## CuAsO4 (C2/c)
DFT (PBEsol) results
remark: with most of the surface rearranged
mean surface energy of the equilibrium shape: 0.436 J/m²
share of the equilibrium shape on its main form of face: 62 %
flatness of the equilibrium shape: 1.02
elongation of the equilibrium shape: 1.37
sphericity of the equilibrium shape: 0.84
formation energy of a 5 nm particle: -0.831 eV per atom

## M'-type lutetium tantalate
DFT (r2SCAN) results
bulk modulus: 135 GPa

## Zn₂Rb₂O₃ (C2/m), (312̄) surface plane
DFT (r2SCAN) results
surface energy: 0.5 J/m²

## Al₄La (I4/mmm), (110) surface plane
r2SCAN+rVV10 results
work function: 3.8 eV

## Nb2F5 (Im-3m)
r2SCAN+rVV10 results
density-of-states mass of the electrons: 12.79 mₑ
density-of-states mass of the holes: 7.45 mₑ
electrons' least distance to the next band, among the states near their edge: 1.11 eV
distance from the electrons' edge to the other spin's: 0.94 eV
electrons' distance to the next band at their edge: 1.32 eV
holes' least distance to the next band, among the states near their edge: 1.07 eV

## ThWSi2 (Pnma), (001) surface
r2SCAN+rVV10 results
surface energy: 2.0 J/m²

## magnesium orthotellurate (Mg₃TeO₆) (R3̄), (145̄0) surface plane
DFT (r2SCAN) results
surface energy: 1.5 J/m²

## AuCdSb (F-43m)
DFT (r2SCAN) results
energy of formation: -0.1 eV per atom

## Ti₃Pr₂O₈Cl₂ (Pbcn)
DFT (r2SCAN) results
energy of formation: -3.4 eV per atom

## SrZnBi2 (I4/mmm)
revTPSS results
energy of formation: -0.5 eV per atom

## BeIr (Pm3̄m)
RPBE results
remark: −0.27 eV on another face
adsorption energy of N by RPBE: -0.04 eV

## NdCoGaH (P4/nmm)
DFT (r2SCAN) results
energy of formation: -0.5 eV per atom

## TcV₃B₄ (Pmm2)
DFT (r2SCAN) results
volume: 9 Å³ per atom

## NiYBa (Cmcm)
DFT (r2SCAN) results
volume: 32 Å³ per atom

## TiMg₇Li₈Rb₈O₁₆ (P1)
DFT (r2SCAN) results
bulk modulus: 56 GPa

## Nb₂Ta₂Ti (I4/mmm), (001) surface plane
DFT (r2SCAN) results
remark: on the Ti side of (001), with the saddle 0.29 eV below the gas
barrier to splitting gaseous NH3 in r2SCAN: 0.00 eV